Simulation summary

Crystal; Symmetry; Case; Functional; Remark; Result
Cr3Si-type Mo3Al; -; chromium substitutional on aluminum (Cr_Al), 1 of 8 replaced; r2SCAN meta-GGA; -; "lattice constant a 4.946 angstrom; average bond length at the dopant site (12 nearest neighbors) 2.758 angstrom; atomic volume change ΔΩ/Ω_0 0.038 %"
Ta7Ir; Pm-3; neutral Ir vacancy, 32-atom cell, Ta-rich; HSE06 hybrid DFT; doubtful: it includes the strain energy of another functional's geometry; ΔE_f 4.02 eV
Co5Te6; -; thin (10-11)-oriented layer, thickness ≈ 11 Å, Se substituted for the outermost Te; N12; -; work function Φ 4.43 eV
Hf3VC2As2; P3m1, No. 156; neutral vacancy on the hafnium sublattice (v_Hf) (site 1 of 3), supercell size: 32 atoms, reference: pure elements; r2SCAN meta-GGA; -; ΔE_f 5.19 eV
CsAgZrF6; P312; neutral F interstitial, 27-atom cell; TASK; -; "total spin magnetic moment of the cell 1 Bohr magnetons; largest local spin magnetic moment μ_spin 0.587 Bohr magnetons"
Ni2SnSb; Pmmn; (100) surface, 11.9 Å film; HSE06 hybrid DFT; -; work function Φ 4.69 eV
LaPdGeP(100); P4/nmm, No. 129; film thickness 12.5 Å; v2-sregTM; -; work function Φ 3.82 eV
Nb6FeSn; Pm-3, No. 200; zinc substitutional on iron (Zn_Fe), 1 of 4 replaced; PET-OMat-S (machine-learned potential); -; substitution energy -0.27 eV
AgCd2GaSe4(100); I-42m, No. 121; film thickness 15.0 Å; r2SCAN meta-GGA; -; electron affinity χ 5.00 eV
Zr3FeN; Cmcm, No. 63; -; GGA-PBEsol; -; lowest zone-center optical phonon frequency (negative if imaginary) 113.0 1/cm
CdZn3S2Se2(010); Cm, No. 8; film thickness 7.9 Å; r²SCAN+D4; -; valence band maximum below the vacuum level 6.13 eV
MoNi2Si2; P4/mbm, No. 127; -; HSE06 hybrid DFT; -; density of states within about 0.4 eV of the Fermi energy 0.115 states/eV per atom
Zr2Pd2Cu2GaAl; P-4m2, No. 115; neutral palladium-on-gallium antisite (Pd_Ga), supercell size: 32 atoms, reference: pure elements; HSE06 hybrid DFT; doubtful: it includes the strain energy of another functional's geometry; ΔE_f 0.72 eV
Au3Cu; Pm-3m; Sb substituting for Au, 1 in 24; r2SCAN meta-GGA; -; "lattice constant a 4.028 angstrom; average bond length at the dopant site (12 nearest neighbors) 2.895 angstrom; atomic volume change ΔΩ/Ω_0 1.174 %"
Ca2Au2AsSb(11-20); P3m1, No. 156; film thickness 9.0 Å; GGA-PBEsol; -; valence band maximum below the vacuum level 4.39 eV
Ti4WCo3; P4/mmm, No. 123; -; HSE06 hybrid DFT; -; density of states within about 0.4 eV of the Fermi energy 0.644 states/eV per atom
ordered Hg0.6Zn0.4Te; I-4m2, No. 119; -; GGA-PBEsol; -; lowest zone-center optical phonon frequency (negative if imaginary) 20.11 1/cm
In2SnSiO6; P31m, No. 157; -; HSE06 hybrid DFT; -; theoretical energy band gap 2.84 eV
Ti7NbMo2Ni2; I4mm; -; HSE06 hybrid DFT; -; theoretical energy band gap 0.00 eV
Ba2PtPdGa6; R-3m, No. 166; neutral vacancy on the palladium sublattice (V_Pd), supercell size: 40 atoms, reference: pure elements; rev-vdW-DF2; doubtful: it includes the strain energy of another functional's geometry; ΔE_f 1.00 eV
NbNi2Te2Se; P2_1/m, No. 11; nanosheet, layer number N = 1; GGA-PBEsol; -; theoretical energy band gap 0.00 eV
In4Ga3AlSb8; Pm, No. 6; neutral vacancy on the antimony sublattice (V_Sb) (site 2 of 8), supercell size: 32 atoms, reference: pure elements; rSCAN; doubtful: it includes the strain energy of another functional's geometry; ΔE_f 2.47 eV
Cd2Zn4S2Te3Se; Cm, No. 8; -; Stillinger-Weber (force field); -; "polycrystalline transverse sound velocity 2.404 km/s; elastic-constant Debye temperature T_D 269.0 K"
HfTi2SiO8; Cmm2, No. 35; -; r2SCAN meta-GGA; -; volume per atom 10.2 Å^3/atom
PbSn3Te3Se; Amm2, No. 38; -; GGA-PBEsol; -; average distance from Se to its 6 nearest neighbors 3.049 angstrom
LiB6C; Amm2, No. 38; -; HSE06 hybrid DFT; -; theoretical energy band gap 2.25 eV
Mg3Y2Cu; R-3m, No. 166; silver substitutional on copper (Ag_Cu), 1 of 4 replaced; TM; doubtful: it includes the strain energy of another functional's geometry; substitution energy -0.53 eV
InGa7Se4S4; Pm, No. 6; bismuth substitutional on selenium (Bi_Se) (site 3 of 4), 1 of 8 replaced; rVV10; -; substitution energy 2.04 eV
ZrNbO4; C2/m, No. 12; neutral vacancy on the zirconium sublattice (V_Zr), supercell size: 36 atoms, reference: pure elements; r²SCAN+D3(BJ)-ATM+SOC; doubtful: it includes the strain energy of another functional's geometry; ΔE_f 3.71 eV
FeCoAs4; P2/m, No. 10; -; HSE06 hybrid DFT; doubtful: the average over energy may be far from the value at the Fermi level itself, and can even change the other way; density of states within about 0.4 eV of the Fermi energy 0.087 states/eV per atom
Zr3GeO8; I-42m, No. 121; copper substitutional on zirconium (Cu_Zr) (4-fold site), 1 of 12 replaced; GGA-PBEsol; -; substitution energy 11.67 eV
Zn4Se3Te; Amm2; Bi substituting for Te, 1 in 4; HSE06 hybrid DFT; -; theoretical electronic gap between occupied and empty levels 0.000 eV